Simulation summary

Q: What does HSE06 give for the point defect Ga_Mg (site 1 of 2) in Mg3CaH8 (Immm) (1-in-6 replacement)?
A: The calculated E_LUMO − E_HOMO is 0.000 eV.

Q: What does PBE+D3(BJ) give for a sheet of SnSeS (P1) (2 layers) (remark: doubtful)?
A: The electron effective mass is 0.35 mₑ.